| crystal | space group | system | method | remark | result |
|---|---|---|---|---|---|
| Ga2InP2Sb(0 1 0) surface | No. 8 | thickness t = 4.1 Å | HSE06 hybrid DFT | - | calculated minimum direct band gap 2.394 eV |
| RhNb | No. 51 | platinum incorporated on the rhodium sublattice (PtRh) (site 2 of 2), substituted fraction x = 1/12 | r2SCAN meta-GGA | - | substitution energy -0.61 eV |
| BaPtPdIn2 | P4/nmm | (100) surface, 4.7 Å film | HSE06 hybrid DFT | doubtful | density of states within about 0.2 eV of the Fermi energy 0.380 states/eV per atom |
| NiPd3Co3 | No. 160 | - | r2SCAN meta-GGA | - | atomic volume 12.8 Å³/atom |
| Sr3Au4Al2 | C2/m | (010) surface, 4.6 Å film | HISS | doubtful: it includes the strain energy of another functional's geometry | surface energy γ 0.81 J m⁻² |
| Cu2Co5Ru | No. 187 | - | r2SCAN meta-GGA | - | lattice parameter a 2.527 Å; cell parameter along the c axis 16.53 Å |
| La8Te11S | C2 | - | DFT (PBEsol) | - | formation energy per atom -1.52 eV per atom |
| NiCa6Sb2(10-10) surface | No. 189 | thickness t = 21.4 Å | DFT (PBEsol) | - | surface energy γ 0.61 J m⁻² |